Simulation summary

Compound	Symmetry	System	Method	Remark	Result	experimental value
ordered KMg0.5Cd0.5As	P-4m2, no. 115	-	BEEF-vdW	-	volume per atom 28 Å3/atom	-
Rh2SrGeAs	Fmm2, no. 42	-	DFT (r2SCAN)	-	lattice constant a 5.879 angstrom; unit-cell parameter b 5.874 angstrom; cell length c 11.13 angstrom; calculated density 7.623 g/cm3; nearest-neighbor distance averaged over all atoms 2.611 angstrom; average distance from Sr to its 20 nearest neighbors 3.528 angstrom	-
AlAg7	Fm-3m, no. 225	-	GFN1-xTB (tight binding)	without LO-TO splitting	highest-frequency Γ mode without LO–TO splitting 177 cm-1	-
Ca2HgSi	Fm-3m	-	hybrid DFT (HSE06)	-	volume per atom 25 Å3/atom	-
Au3AsSe4	P-43m, no. 215	-	SCAN	-	computed band gap 0.0 eV	-
CoIrV	P6_3/mmc, no. 194	-1.5% (0001) biaxial strain	hybrid DFT (HSE06)	-	computed band gap 0.0 eV	-
CdBeSe2	P-4m2, no. 115	+1% (001) biaxial strain	WC	-	elastic strain energy 1.002 meV atom⁻¹; ⟨σ∥⟩ (tension positive) 0.738 GPa	-
Re2S2TeSe	Imm2	-	HISS	doubtful	computed band gap 0.7 eV	-
silicon carbide	P4_2/mnm, no. 136	+0.8% (001) biaxial strain	PBEsol on HSE06 bands with spin–orbit coupling	-	directionally averaged electron mobility at 300 K 1504 cm2/V·s; electron mobility at 300 K averaged over directions in the strained plane 1672 cm2/V·s	unstrained SiC (phase not stated): electron mobility = 400 cm²/(V s)
YPd	Cmcm	-	DFT (LDA)	-	density of states within about 0.2 eV of the Fermi energy 0.640 states/eV per atom; average vF 4.781 10⁵ m/s	-
Sr4SbTe2Cl	I4/mmm, no. 139	-	hybrid DFT (HSE06)	-	computed minimum direct band gap 1.783 eV	-
ordered In0.4Al0.6P0.2As0.8	I-4m2, no. 119	pressure: 4 GPa	hybrid DFT (HSE06)	-	computed band gap 1.9 eV	-